Task: estimate the DFT-PBE result for Sb-site Ti (site 1 of 2) in hexagonal GeSb$_4$Te$_7$ (P-3m1) (8.33% Ti).
Answer: net magnetic moment of the simulation cell (spin only) 1 μB and max. atomic spin moment m$_s$ 0.704 μB

Q: What does PBE+D3(BJ) give for a neutral vacant N site (site 2 of 4) in monoclinic Ge$_3$Si$_3$N$_8$ (C2) (28-atom cell)?
A: The net magnetic moment of the simulation cell (spin only) is 0.963 μB and the max. atomic spin moment m$_s$ is 0.149 μB.

Q: What does DFT (LDA) give for In-site Pb (next to 1 As and 3 P) in trigonal In$_6$SbAs$_2$P$_3$ (P31m) (16.7% Pb) (remark: doubtful)?
A: The net magnetic moment of the simulation cell (spin only) is 0.007 μB and the max. atomic spin moment m$_s$ is 0.001 μB.

Task: estimate the AM05 result for a neutral vacant In site (site 2 of 2) in monoclinic In$_2$Al$_2$P$_3$As (Cm) (under +0.5% of biaxial strain in the (001) plane (on the ordered crystal's own axes), 48-atom cell) (remark: doubtful: the moment doesn't fit the electron count, so bands are partly filled on this k-mesh).
Answer: net magnetic moment of the simulation cell (spin only) 1.48 μB and max. atomic spin moment m$_s$ 0.507 μB

Q: What does DFT (r2SCAN) give for Sn substituting for Sb in K2Sb2Al2O7 (P-3m1) (1 in 4)?
A: The net magnetic moment of the simulation cell (spin only) is 1 μB and the max. atomic spin moment m$_s$ is 0.105 μB.

Q: What does r²SCAN+rVV10 give for a neutral vacant Sb site in L-SbOF (Pnma) (24-atom cell)?
A: The net magnetic moment of the simulation cell (spin only) is 1 μB and the max. atomic spin moment m$_s$ is 0.287 μB.

Q: What does DFT-PBEsol give for O-site N (site 1 of 4) in monoclinic GeSiO$_4$ (P2$_1$) (1 in 16)?
A: The net magnetic moment of the simulation cell (spin only) is 1 μB and the max. atomic spin moment m$_s$ is 0.296 μB.

Task: estimate the hybrid DFT (HSE06) result for Zr-site Nb in cubic CaZrO$_3$ (25% Nb) (remark: doubtful).
Answer: net magnetic moment of the simulation cell (spin only) 0.250 μB and max. atomic spin moment m$_s$ 0.159 μB